Simulation summary

1. gaseous Ti(NMe2)2(OH), name: bis(dimethylamido)(hydroxo)titanium: G0W0@ωB97X-D3(BJ)//ωB97X-D3(BJ) (remark: not checked against measurements) BE of occupied level 19 (levels counted from the highest, degeneracies grouped) 29.4 eV
2. initially bare anatase TiO2(001), after replacing 3.1 O per nm² by 2 Br each, reaction O(surface) + 2 HBr(g) → 2 Br(surface) + H2O(g), 1.28 nm² cell: r²SCAN+rVV10 (remark: not checked against measurements; a rebuilt layer, which a real surface needn't reach; the starting surface has a lower form) average reaction energy from 1.6 per nm² to this coverage -1.01 eV
3. Al(CH$_{3}$CH(CH$_{3}$)O)(CH$_{3}$)$_{2}$(g) + PH$_{3}$(g) → Al(CH$_{3}$CH(CH$_{3}$)O)(CH$_{3}$)(PH$_{2}$)(g) + CH$_{4}$(g): ωB97M-V//ωB97X-D3(BJ) reaction enthalpy ΔH$_{r}$ (298 K) -44.2 kJ/mol, Δ$_{r}$G(100 °C, 1 bar) -36.3 kJ/mol, Δ$_{r}$G(200 °C, 1 bar) -34.4 kJ/mol, Δ$_{r}$G(300 °C, 1 bar) -32.4 kJ/mol, Δ$_{r}$G(400 °C, 1 bar) -30.4 kJ/mol
4. hydroxyl-covered (0001) face of hexagonal La$_{2}$O$_{3}$ with an areal density of 10.0 OH nm⁻², reaction O-H* + O-Ta(NtBu)(NEt2)2* → (O)2Ta(NtBu)(NEt2)* + HNEt2 (later ligand exchange; following O-H* + Ta(NtBu)(NEt2)3 → O-Ta(NtBu)(NEt2)2* + HNEt2; the grafted Ta is bonded to one O and one OH of the surface), surface cell area 1.20 nm²: r²SCAN+rVV10 (remark: other bonds change too) transition-state Bader charge of the reacting O atom -1.36 e, transition-state Bader charge of the reacting H atom 0.52 e, transition-state Bader charge of the reacting Ta atom 2.68 e, transition-state Bader charge of the reacting N atom -1.21 e